First-principles data

Crystal; Symmetry; System; Functional; Remark; Result
clean AlN(10-10) slab; -; "surface N atom (bonded to 2 Al, and to C of the adsorbate; 0.1 Å above the adsorbate-free surface's top heavy atom) beside intact adsorbed Mo(CO)6, coverage 1.08 per nm²"; r2SCAN ΔSCF on r2SCAN+rVV10 geometries; "its lab check passed, but had no case like this; a bond of the surface opens"; "N 1s binding energy (referenced to the vacuum level of the adsorbate-free surface, calibrated to one measured line) 401.52 eV; N 1s chemical shift referenced to the substrate's own N 1s line 0.41 eV; initial-state part of BE(N 1s) − BE(substrate N 1s) 0.32 eV; final-state relaxation term in BE(N 1s) − BE(substrate N 1s) 0.09 eV"
bare Ag(111); -; etch step CF4(g) → CF3 (on 1 Ag) + F (on 3 Ag) (CF4 breaking its C-F bond), 1.15 nm² cell; r2SCAN+rVV10; not checked against measurements; "activation barrier relative to the adsorbed state 1.97 eV; relative energy of the transition state, with the separated reactants as zero 1.76 eV; activation barrier in the reverse direction 1.31 eV; overall activation energy, taken as the largest climb from any state to a later one 1.97 eV"
shorted FeCAP made of (001)-oriented Pca21 ZrO2 and W(110) electrodes; -; 8 cation planes thick, bcc W strained to fit the film, abrupt single-domain model, polarization counted from cubic fluorite, polarized from bottom to top, with one O moved from the film's outermost layer into the electrode at the top interface, one per 80 Å², neutral cell; PBEsol with a finer k-mesh on r2SCAN+rVV10 geometries; the same calculation in r2SCAN+rVV10 missed its lab check; film-to-electrode O transfer energy ΔE 3.01 eV
initially clean Al(110) with 4.4 O atoms added per nm²; -; recoil ejection of AlO from the surface, kick along the outward normal to the group AlO as a whole with ligands that it shared with its neighbours, which has 1 Al-Al, 3 Al-O and 1 O-Al bonds to the surface and whose Al lies 0.94 Å below the highest atom, 0.90 nm² cell at 0 K, one trajectory after a recoil of 11.85 eV, the departing fragment being the kicked atoms with any ligands that hung on them, less any that have broken away; r2SCAN molecular dynamics; -; "maximum force holding the departing fragment back 6.29 eV/Å; Δz of the departing fragment at the maximum restoring force 0.98 Å"
H-terminated Si(100)-(2×1) (one H per dimer atom); -; "band of the C-H stretch of CH2 bonded to C and N (the highest in wavenumber of 4 such; one mode per cell) at the reacting site after the step Si-H* + Hf(NEt2)4 → Si-Hf(NEt2)3* + HNEt2, 1.2 nm² cell"; rev-vdW-DF2; the product may have lower forms; mean bond distance of the stretching bonds 1.103 Å
the product complex of the gas-phase protolysis NiCp(NO) + HCl → NiCl(NO) + CpH; -; singlet; ωB97X-D3(BJ); spin-contaminated; "H–C distance (bond formed in the reaction) 1.10 Å; MBO of the H–C bond that forms in the reaction 0.91"
ZrN; Fm-3m; In migration by the vacancy mechanism, on N's site, paired with a vacancy of N; optB86b-vdW on r2SCAN geometries; "not checked against measurements; activation energies built on it missed their lab check"; "Em (3D) 3.19 eV; energy of the highest solute–vacancy exchange transition state above the lowest-energy solute–vacancy pair 2.30 eV"
an intermediate of the gas-phase ligand exchange Co(CH2CHCH2)(CO)3 + AlI3 → CoI(CO)3 + Al(CH2CHCH2)I2; -; singlet, with both the old and the new bonds; ωB97M-V//ωB97X-D3(BJ) (ωB97X-V for some structures); not checked against measurements; relative enthalpy ΔH at 298 K (isolated reactants taken as zero) -54.4 kJ mol⁻¹
near-interface hydrogen interstitial in a-Al2O3/bixbyite-In2O3(001); -; 2.1 Å into the amorphous Al2O3 from interface 1, bonded to 1 O at charge +1, bonded to 1 Al at charge -1; HSE06; one site in one model; "spin-only total magnetic moment of the supercell, charge state -1 0.00 μ_B; shortest bond distance from the H atom, to a neighbouring Al, charge state -1 1.647 Å; IAO charge of the H atom, charge state -1 -0.28 e"
adsorbate-free Cu (111) facet; -; C atom (bonded to 4 C) of intact adsorbed dicobalt hexacarbonyl tert-butylacetylene, coverage 0.67 per nm²; PBEsol ΔSCF on r2SCAN+rVV10 geometries; "its lab check passed, but had no case like this; partly dissociated, with a bond stretched by over 18%"; BE(C 1s) relative to the Fermi edge with single-line experimental calibration 284.74 eV
lone In adatom at a step of Au(100) whose edge runs along a close-packed row; -; -; transition-state theory on r2SCAN+rVV10; this method missed its lab check on barriers; "hop frequency per pathway along the bottom of the step at 25 °C 2.1e+07 s⁻¹; hop frequency per pathway along the bottom of the step at 100 °C 2.2e+08 s⁻¹; hop frequency per pathway along the bottom of the step at 250 °C 3.3e+09 s⁻¹; hop frequency per pathway along the bottom of the step at 400 °C 1.5e+10 s⁻¹"
cubic Ta (tantalum); Im-3m, no. 229; randomly distributed substitutional Ag on Ta sites, 12.0 per 100 lattice sites, atoms at rest, averaged over directions; LDA + Kubo-Greenwood on PBEsol geometries; -; "residual (zero-temperature) resistivity 56.1 μΩ-cm; ρ_res/c (c = defect concentration) 4.7 μΩ cm per % of sites"